Calculated properties

We ran r2SCAN on FrTi3O6 (P21/m) (remark: the magnetic order is undecided) and found that its largest atomic moment is 0.51 μB, its magnetisation is 0.04 T, its size of the spin polarisation at Fermi level is 8 % and its lead of parallel spins over the best other order is 4 meV per magnetic atom.
We ran r2SCAN on monoclinic Re7Ca4O28 (C2/c) (remark: the magnetic order is undecided) and found that its largest atomic moment is 0.16 μB, its magnetisation is 0.02 T, its size of the spin polarisation at Fermi level is 63 % and its lead of parallel spins over the best other order is 0.0 meV per magnetic atom.
When triclinic NiLaF6 (P-1) is calculated with r2SCAN+U, the largest atomic moment is 0.92 μB, the magnetisation is 0.00 T and the lead of parallel spins over the best other order is -1 meV per magnetic atom.
When UHf3C4 (R-3m) is calculated with r2SCAN, the largest atomic moment is 1.01 μB, the magnetisation is 0.00 T, the size of the spin polarisation at Fermi level is 0.00 % and the lead of parallel spins over the best other order is -7 meV per magnetic atom.
When tetragonal FeNiCu2S4 (P-42m) is calculated with r2SCAN, the largest atomic moment is 3.33 μB, the magnetisation is 0.00 T and the lead of parallel spins over the best other order is -26 meV per magnetic atom.
When Fe6Ga5 (C2/m) is calculated with r2SCAN, the largest atomic moment is 2.74 μB, the magnetisation is 1.20 T, the size of the spin polarisation at Fermi level is 42 % and the lead of parallel spins over the best other order is 83 meV per magnetic atom.
We ran HSE06 on orthorhombic ReSrO4 (Cmcm) and found that its largest atomic moment is 0.07 μB and its magnetisation is 0.02 T.
When orthorhombic Mn9Si2B8 (Immm) is calculated with r2SCAN (remark: the magnetic order is undecided), the largest atomic moment is 2.27 μB, the magnetisation is 0.64 T, the size of the spin polarisation at Fermi level is 13 % and the lead of parallel spins over the best other order is -19.1 meV per magnetic atom.
When monoclinic RuCoSr2O6 (C2/m) is calculated with r2SCAN, the largest atomic moment is 2.83 μB, the magnetisation is 0.00 T and the lead of parallel spins over the best other order is -80 meV per magnetic atom.
We ran r2SCAN on cubic SnFeTa (F-43m) and found that its largest atomic moment is 1.60 μB, its magnetisation is 0.22 T, its size of the spin polarisation at Fermi level is 100 % and its lead of parallel spins over the best other order is 19 meV per magnetic atom.
We ran r2SCAN on Th7Co4Ge2Si7 (Pm) and found that its largest atomic moment is 0.46 μB, its magnetisation is 0.00 T and its size of the spin polarisation at Fermi level is 0.00 %.
When rhombohedral Mn2ZnN3 (R3m) is calculated with r2SCAN (remark: the magnetic order is undecided), the largest atomic moment is 3.10 μB, the magnetisation is 0.00 T and the size of the spin polarisation at Fermi level is 0.00 %.
We ran r2SCAN+rVV10 on LaO (P-3m1) (remark: the magnetic order is undecided) and found that its largest atomic moment is 0.09 μB, its magnetisation is 0.04 T and its size of the spin polarisation at Fermi level is 20 %.
When cubic FeLi3O4 (I-43m) is calculated with r2SCAN+U, the largest atomic moment is 2.49 μB, the magnetisation is 0.00 T and the lead of parallel spins over the best other order is -10 meV per magnetic atom.
When hexagonal Ta7EuO19 (P-6c2) is calculated with r2SCAN (remark: the magnetic order is undecided), the largest atomic moment is 6.04 μB, the magnetisation is 0.21 T and the lead of parallel spins over the best other order is 0.0 meV per magnetic atom.
We ran r2SCAN+rVV10 on LiGdHg5Cd5Te6Se6 (P1) (remark: the magnetic order is undecided) and found that its largest atomic moment is 7.01 μB, its magnetisation is 0.11 T and its lead of parallel spins over the best other order is 0.0 meV per magnetic atom.
When monoclinic CmSb12As11Te36 (Cm) is calculated with r2SCAN+rVV10 (remark: the magnetic order is undecided), the largest atomic moment is 6.87 μB, the magnetisation is 0.04 T and the lead of parallel spins over the best other order is 0.0 meV per magnetic atom.
We ran r2SCAN on triclinic CrTa48Si15 (P1) (remark: the magnetic order is undecided) and found that its largest atomic moment is 2.20 μB, its size of the spin polarisation at Fermi level is 1 % and its lead of parallel spins over the best other order is 1 meV per magnetic atom.
We ran r2SCAN on cubic Gd2Ge2O7 and found that its largest atomic moment is 6.80 μB, its magnetisation is 0.00 T and its lead of parallel spins over the best other order is -4 meV per magnetic atom.
When trigonal FeAsO7S (P-3) is calculated with r2SCAN+U+rVV10, the largest atomic moment is 3.92 μB, the magnetisation is 0.00 T and the lead of parallel spins over the best other order is -7 meV per magnetic atom.
We ran r2SCAN on trigonal Hg3Ni7Ti (P-3) (remark: the magnetic order is undecided) and found that its largest atomic moment is 0.74 μB, its magnetisation is 0.20 T, its size of the spin polarisation at Fermi level is 58 % and its lead of parallel spins over the best other order is 3 meV per magnetic atom.
When Ba3Sc10Ru8 (Cmcm) is calculated with r2SCAN (remark: the magnetic order is undecided), the largest atomic moment is 0.15 μB, the magnetisation is 0.00 T, the size of the spin polarisation at Fermi level is 0.00 % and the lead of parallel spins over the best other order is -1 meV per magnetic atom.
We ran r2SCAN+U+rVV10 on T′-La2CuO4 (I4/mmm) and found that its largest atomic moment is 0.56 μB, its magnetisation is 0.00 T and its lead of parallel spins over the best other order is -153 meV per magnetic atom. When La2CuO4 (Cmce) is measured, the ordered moment is 0.5 μB (for Cu, neutron diffraction).
When antiperovskite Fe3MnN is calculated with r2SCAN, the largest atomic moment is 3.74 μB, the magnetisation is 2.41 T, the size of the spin polarisation at Fermi level is 70 % and the lead of parallel spins over the best other order is 48 meV per magnetic atom.